Task: estimate the r2SCAN+rVV10 result for rhombohedral Bi3 In1 Se6 [R3m, no. 160].
Answer: density 7.18 g/cm3, decomposition energy (negative if stable) 4 meV/atom and cohesive energy E_c 3.14 eV atom⁻¹

Q: What does r2SCAN+rVV10 give for cubic Cs₂TlAgCl₆?
A: The density is 4.52 g/cm3, the decomposition energy (negative if stable) is -29 meV/atom, the cohesive energy E_c is 3.05 eV atom⁻¹ and the density of states at the Fermi energy is 0.03 per eV per atom.

Q: What does PBE+U give for triclinic Mn7 O10 V2 [P1̄, no. 2]?
A: The density is 4.89 g/cm3.

Q: What does r2SCAN+rVV10 give for tetragonal Ba1 Fe1 N1 [P4/nmm, no. 129]?
A: The density is 5.84 g/cm3, the decomposition energy (negative if stable) is 357 meV/atom, the cohesive energy E_c is 4.25 eV atom⁻¹ and the density of states at the Fermi energy is 0.49 per eV per atom.